Calculated properties

half-Heusler SnPdHf by DFT-r2SCAN → ΔE_f -0.8 eV/atom
Mo8Al3N16 [R-3m, rhombohedral] by DFT-r2SCAN → ΔE_f -0.7 eV/atom
SnFe4Se9 [P-1, triclinic] by r2SCAN+rVV10 → ΔE_f -0.3 eV/atom
CuNa4Cl5 [C2/m, monoclinic] by DFT-r2SCAN → ΔE_f -1.8 eV/atom
AlTlS2 [I-42d, tetragonal] by DFT-r2SCAN → ΔE_f -1.0 eV/atom
PaLaO4 [I41/amd, tetragonal] by DFT-r2SCAN → ΔE_f -4.0 eV/atom
Ta2Sr4S9 [P321, trigonal] by DFT-r2SCAN → ΔE_f -1.8 eV/atom
Al2MnNiO6 [P-1, triclinic] by r2SCAN+U → ΔE_f -2.5 eV/atom
Sc8CaSiS10 [P-1, triclinic] by DFT-r2SCAN → ΔE_f -2.1 eV/atom
MgCaS2 [R-3m, rhombohedral] by DFT-r2SCAN → ΔE_f -2.0 eV/atom
BeF2 [Cmcm] by DFT-r2SCAN → ΔE_f -3.5 eV/atom; vs measured: BeF2 (phase not stated): formation enthalpy = -1026.8 kJ/mol (298 K)
VSbO5 [P2/c, monoclinic] by r2SCAN+rVV10 → ΔE_f -2.0 eV/atom